[r2SCAN+rVV10//rev-vdW-DF2] the reaction HCOOH* → COOH* + H* on Rh(111) precovered with 1.9 (Cp) per nm², 1.57 nm² cell (remark: the same calculation in rev-vdW-DF2 missed its lab check on clean surfaces' barriers; the slab's lower magnetic state isn't used; the clean surface's cell may differ in width; the clean surface's value is doubtful): energy of the transition state less that on the clean surface, both relative to the gas = 0.03 eV
[r2SCAN+rVV10//rev-vdW-DF2] reaction Si3H8* → SiH3SiH2* + SiH3* on Co/Si-terminated CoSi(100) precovered with 3.2 Me-amd per nm², 1.56 nm² cell, Me-amd: N,N'-dimethylacetamidinate (remark: the same calculation in rev-vdW-DF2 missed its lab check on clean surfaces' barriers; the layer has a lower arrangement that the search missed; the barrier may be far too high, as the path may not begin at the reactant's lowest pose; the barrier may be too low, as DFT didn't follow the whole path; the slab's lower magnetic state isn't used; the clean surface's cell may differ in width): energy of the transition state less that on the clean surface, both relative to the gas = 3.84 eV
[optB88-vdW//rev-vdW-DF2] SiH₄* → SiH₃* + H* on the Si-terminated tetragonal WSi₂(112) surface with 4.0 N(CH₃)₂/nm² preadsorbed, 1.24 nm² cell (remark: the same calculation in rev-vdW-DF2 missed its lab check on clean surfaces' barriers; it binds differently on the clean surface): energy of the transition state less that on the clean surface, both relative to the gas = 0.23 eV
[optB88-vdW//rev-vdW-DF2] reaction BH₃* + F* → BH₂* + HF* on Ir(211) precovered with 12.8 F per nm², 1.09 nm² cell (remark: the same calculation in rev-vdW-DF2 missed its lab check on clean surfaces' barriers; the layer rearranges into a higher form than its reference, and a lower one may exist; it binds differently on the clean surface; the clean surface's value is doubtful): energy of the transition state less that on the clean surface, both relative to the gas = 1.86 eV
[r2SCAN+rVV10//rev-vdW-DF2] reaction Ni(iPr-amd)2* → Ni(iPr-amd)* + iPr-amd* on Ni/Si-terminated NiSi(111) precovered with 1.3 N(CH3)2 per nm², 1.54 nm² cell, iPr-amd: N,N'-diisopropylacetamidinate (remark: the same calculation in rev-vdW-DF2 missed its lab check on clean surfaces' barriers; the surface itself rearranges; the layer rearranges into a higher form than its reference, and a lower one may exist; the clean surface was searched harder than the layer; DFT didn't follow the whole path; the clean surface's value is doubtful): energy of the transition state less that on the clean surface, both relative to the gas = 0.42 eV
[r2SCAN+rVV10//rev-vdW-DF2] reaction Ru(dmpd)2* → Ru(dmpd)* + dmpd* on Ru(0001) precovered with 5.0 O per nm², 1.59 nm² cell, dmpd: 2,4-dimethylpentadienyl (remark: the same calculation in rev-vdW-DF2 missed its lab check on clean surfaces' barriers; the clean surface's value is doubtful; the clean surface was searched harder than the layer; DFT didn't follow the whole path; it binds differently on the clean surface): energy of the transition state less that on the clean surface, both relative to the gas = 0.49 eV
[RPBE//rev-vdW-DF2] the reaction CHC* → CH* + C* on Ru/Si-terminated CsCl-type RuSi(110) precovered with 14.4 Si per nm², 0.97 nm² cell (remark: the surface itself rearranges): energy of the transition state less that on the clean surface, both relative to the gas = -0.09 eV
[RPBE//rev-vdW-DF2] dissociation of adsorbed CH₂CHCH into adsorbed CH₂CCH and H on Al(CH₃)-precovered Al/Rh-terminated RhAl(110) (5.9 Al(CH₃)/nm²), 1.01 nm² cell (remark: the barrier may be far too high, as the path may not begin at the reactant's lowest pose; the layer rearranges into a higher form than its reference, and a lower one may exist; only an estimate, as no saddle converged): energy of the transition state less that on the clean surface, both relative to the gas = 2.26 eV
[RPBE//rev-vdW-DF2] elementary step Ta(CH₃)₃Cl₂* → Ta(CH₂)(CH₃)₂Cl₂* + H* on TaSi₂(101̄2) (Si termination) with N(CH₃)₂ pre-adsorbed at 3.9 per nm², 1.53 nm² cell (remark: the surface itself rearranges; the layer rearranges into a higher form than its reference, and a lower one may exist; getting through the layer probably has a higher barrier; it binds differently on the clean surface): energy of the transition state less that on the clean surface, both relative to the gas = 3.20 eV
[r2SCAN+rVV10//rev-vdW-DF2] reaction Al(CH3)3* → Al(CH3)2* + CH3* on Al-terminated RuAl(100) precovered with 1.9 chd per nm², 1.61 nm² cell, chd: 1,3-cyclohexadiene (remark: the same calculation in rev-vdW-DF2 missed its lab check on clean surfaces' barriers; the clean surface's cell may differ in width): energy of the transition state less that on the clean surface, both relative to the gas = -0.16 eV
[r2SCAN+rVV10//rev-vdW-DF2] reaction Ni(iPr-dad)2* → Ni(iPr-dad)* + iPr-dad* on Al/Ni-terminated NiAl(110) precovered with 7.3 CH3 per nm², 1.64 nm² cell, iPr-dad: 1,4-diisopropyl-1,4-diazabutadiene (remark: the same calculation in rev-vdW-DF2 missed its lab check on clean surfaces' barriers; the clean surface's value is doubtful): energy of the transition state less that on the clean surface, both relative to the gas = 1.84 eV
[r2SCAN+rVV10//rev-vdW-DF2] reaction (CH₃)₂NNH₂* + O* → CH₃N(CH₂)NH₂* + OH* on Mo(110) precovered with 10.7 O per nm², 1.12 nm² cell (remark: the same calculation in rev-vdW-DF2 missed its lab check on clean surfaces' barriers; the layer has a lower arrangement that the search missed; the layer rearranges into a higher form than its reference, and a lower one may exist): energy of the transition state less that on the clean surface, both relative to the gas = 1.02 eV
[RPBE//rev-vdW-DF2] reaction Al(CH3)2Cl* → Al(CH3)2* + Cl* on Al-terminated γ-TiAl(110) precovered with 6.6 I per nm², 1.37 nm² cell (remark: the surface itself rearranges; the layer rearranges into a higher form than its reference, and a lower one may exist; may include a further rebuilding of the surface; it binds differently on the clean surface): energy of the transition state less that on the clean surface, both relative to the gas = 1.11 eV
[optB88-vdW//rev-vdW-DF2] dissociation of NbBr₅* into NbBr₄* and Br* on the Si-terminated NbSi₂(101̄2) surface precovered with 13.7 Si atoms/nm², 1.53 nm² cell (remark: the same calculation in rev-vdW-DF2 missed its lab check on clean surfaces' barriers; the layer has a lower arrangement that the search missed; the barrier may be too high, as the path starts above the reactants' lowest state; the surface itself rearranges; the clean surface was searched harder than the layer): energy of the transition state less that on the clean surface, both relative to the gas = 1.11 eV
[r2SCAN+rVV10//rev-vdW-DF2] bond cleavage in MoF₅* forming MoF₄* + F* on Si-terminated tetragonal MoSi₂(112) after preadsorption of 14.5 F atoms nm⁻², 1.24 nm² cell (remark: the same calculation in rev-vdW-DF2 missed its lab check on clean surfaces' barriers; the layer has a lower arrangement that the search missed; the surface itself rearranges; counts from the reactant's rearranged layer; the top may be too high, as its layer is in a higher form than the reactant's; may include a further rebuilding of the surface; it binds differently on the clean surface): energy of the transition state less that on the clean surface, both relative to the gas = 3.11 eV
[rev-vdW-DF2] the reaction CO2* → CO* + O* on Ni-terminated δ-Ni2Si(100) (axes b < a < c) precovered with 5.7 CO per nm², 1.05 nm² cell (remark: this method missed its lab check on clean surfaces' barriers; the layer rearranges into a higher form than its reference, and a lower one may exist; it binds differently on the clean surface): energy of the transition state less that on the clean surface, both relative to the gas = 0.30 eV